Calculated properties

HSE06 (partly with r2SCAN force constants) + T-matrix and Boltzmann transport run on 4H-SiC [P63mc], W on C's site, 4H polytype, hexagonal (h) C site, charge +3, 1 unpaired electron, W relaxed off the site, like an interstitial beside a vacancy, no free-carrier scattering, 1e20 defects/cm³ (remark: the same calculation in r2SCAN missed its lab check on dopants that give free carriers; the defect's scattering is probably a little low; leaves out scattering by the defect's spin or reorientation; from a small supercell, whose images affect the defect strongly) finished: ⟨τph-def⁻¹⟩ at 2 THz = 9.7 ns⁻¹, ⟨τph-def⁻¹⟩ at 3 THz = 84 ns⁻¹, ⟨τph-def⁻¹⟩ at 4 THz = 220 ns⁻¹, ⟨τph-def⁻¹⟩ at 6 THz = 280 ns⁻¹, ⟨τph-def⁻¹⟩ at 8 THz = 240 ns⁻¹, ⟨τph-def⁻¹⟩ at 12 THz = 210 ns⁻¹
HSE06 (partly with r2SCAN force constants) + T-matrix and Boltzmann transport run on cubic gallium arsenide, substitutional tantalum on the gallium site, charge +1, 1 unpaired electron, no free-carrier scattering, 1e20 defects/cm³ (remark: the same calculation in r2SCAN missed its lab check on dopants that give free carriers; the defect's scattering is probably a little low; leaves out scattering by the defect's spin or reorientation; from a small supercell, whose images affect the defect strongly; rough, as its distortion may be an artifact of one k-point; the force constants are rough) finished: ⟨τph-def⁻¹⟩ at 0.5 THz = 0.11 ns⁻¹, ⟨τph-def⁻¹⟩ at 1 THz = 2.7 ns⁻¹, ⟨τph-def⁻¹⟩ at 1.5 THz = 42 ns⁻¹, ⟨τph-def⁻¹⟩ at 2 THz = 110 ns⁻¹, ⟨τph-def⁻¹⟩ at 3 THz = 48 ns⁻¹, ⟨τph-def⁻¹⟩ at 4 THz = 17 ns⁻¹
PBEsol (partly with r2SCAN force constants) + T-matrix and Boltzmann transport run on zinc blende gallium antimonide, substitutional hafnium on the gallium site, charge +1, no free-carrier scattering, 1e20 defects/cm³ (remark: the same calculation in r2SCAN missed its lab check on dopants that give free carriers; the defect's scattering is probably a little low; the host's gap nearly or wholly closes in this functional) finished: ⟨τph-def⁻¹⟩ at 0.5 THz = 0.56 ns⁻¹, ⟨τph-def⁻¹⟩ at 1 THz = 41 ns⁻¹, ⟨τph-def⁻¹⟩ at 1.5 THz = 92 ns⁻¹, ⟨τph-def⁻¹⟩ at 2 THz = 59 ns⁻¹, ⟨τph-def⁻¹⟩ at 3 THz = 12 ns⁻¹
PBEsol (partly with r2SCAN force constants) + T-matrix and Boltzmann transport run on ZnInGaO4 [R3m], Pt on Ga's site, ordered model, neutral, 1 unpaired electron, 1e20 defects/cm³ (remark: the same calculation in r2SCAN missed its lab check; leaves out scattering by the defect's spin or reorientation; the real, disordered material conducts heat much less well) finished: ⟨τph-def⁻¹⟩ at 0.5 THz = 0.13 ns⁻¹, ⟨τph-def⁻¹⟩ at 1 THz = 3.8 ns⁻¹, ⟨τph-def⁻¹⟩ at 1.5 THz = 110 ns⁻¹, ⟨τph-def⁻¹⟩ at 2 THz = 100 ns⁻¹, ⟨τph-def⁻¹⟩ at 3 THz = 62 ns⁻¹, ⟨τph-def⁻¹⟩ at 4 THz = 64 ns⁻¹
HSE06 (partly with r2SCAN force constants) + T-matrix and Boltzmann transport run on monoclinic HfO2 [P21/c], Co on Hf's site, charge -2, 3 unpaired electrons, no free-carrier scattering, 1e20 defects/cm³ (remark: the same calculation in r2SCAN missed its lab check on dopants that give free carriers; the defect's scattering is probably a little low; leaves out scattering by the defect's spin or reorientation; the host's anharmonic force constants fit less well than usual) finished: ⟨τph-def⁻¹⟩ at 1.5 THz = 4.0 ns⁻¹, ⟨τph-def⁻¹⟩ at 2 THz = 14 ns⁻¹, ⟨τph-def⁻¹⟩ at 3 THz = 46 ns⁻¹, ⟨τph-def⁻¹⟩ at 4 THz = 54 ns⁻¹, ⟨τph-def⁻¹⟩ at 6 THz = 49 ns⁻¹, ⟨τph-def⁻¹⟩ at 8 THz = 78 ns⁻¹
HSE06 (partly with r2SCAN force constants) + T-matrix and Boltzmann transport run on corundum (alumina), substitutional platinum on the aluminum site, charge -3, Pt relaxed off the site, no free-carrier scattering, 1e20 defects/cm³ (remark: the same calculation in r2SCAN missed its lab check on dopants that give free carriers; the defect's scattering is probably a little low) finished: ⟨τph-def⁻¹⟩ at 2 THz = 29 ns⁻¹, ⟨τph-def⁻¹⟩ at 3 THz = 510 ns⁻¹, ⟨τph-def⁻¹⟩ at 4 THz = 180 ns⁻¹, ⟨τph-def⁻¹⟩ at 6 THz = 370 ns⁻¹, ⟨τph-def⁻¹⟩ at 8 THz = 280 ns⁻¹, ⟨τph-def⁻¹⟩ at 12 THz = 300 ns⁻¹
PBEsol (partly with r2SCAN force constants) + T-matrix and Boltzmann transport run on wurtzite gallium nitride [P6_3mc, no. 186], interstitial sodium, charge +1, no free-carrier scattering, 1e20 defects/cm³ (remark: the same calculation in r2SCAN missed its lab check on dopants that give free carriers; the defect's scattering is probably a little low) finished: ⟨τph-def⁻¹⟩ at 1 THz = 0.040 ns⁻¹, ⟨τph-def⁻¹⟩ at 1.5 THz = 0.22 ns⁻¹, ⟨τph-def⁻¹⟩ at 2 THz = 0.72 ns⁻¹, ⟨τph-def⁻¹⟩ at 3 THz = 4.9 ns⁻¹, ⟨τph-def⁻¹⟩ at 4 THz = 57 ns⁻¹, ⟨τph-def⁻¹⟩ at 6 THz = 91 ns⁻¹
HSE06 (partly with r2SCAN force constants) + T-matrix and Boltzmann transport run on zinc blende gallium phosphide, interstitial boron, charge +1, no free-carrier scattering, 1e20 defects/cm³ (remark: the same calculation in r2SCAN missed its lab check on dopants that give free carriers; the defect's scattering is probably a little low; from a small supercell, whose images affect the defect strongly) finished: ⟨τph-def⁻¹⟩ at 0.5 THz = 0.099 ns⁻¹, ⟨τph-def⁻¹⟩ at 1 THz = 2.8 ns⁻¹, ⟨τph-def⁻¹⟩ at 1.5 THz = 110 ns⁻¹, ⟨τph-def⁻¹⟩ at 2 THz = 74 ns⁻¹, ⟨τph-def⁻¹⟩ at 3 THz = 68 ns⁻¹
PBEsol (partly with r2SCAN force constants) + T-matrix and Boltzmann transport run on zinc blende indium phosphide [F-43m, no. 216], substitutional boron on the phosphorus site, neutral, 2 unpaired electrons, 1e20 defects/cm³ (remark: the same calculation in r2SCAN missed its lab check; leaves out scattering by the defect's spin or reorientation; rough, as its electronic state depends on the k-points; sensitive to a small gap between the defect's levels) finished: ⟨τph-def⁻¹⟩ at 0.5 THz = 0.14 ns⁻¹, ⟨τph-def⁻¹⟩ at 1 THz = 6.4 ns⁻¹, ⟨τph-def⁻¹⟩ at 1.5 THz = 60 ns⁻¹, ⟨τph-def⁻¹⟩ at 2 THz = 73 ns⁻¹, ⟨τph-def⁻¹⟩ at 3 THz = 8.5 ns⁻¹